HSE06 run on SnCuGe (F-43m) (remark: doubtful) finished: density of states within about 0.2 eV of the Fermi energy = 0.463 states/eV per atom, mean carrier speed at the Fermi energy = 10.78 10⁵ m/s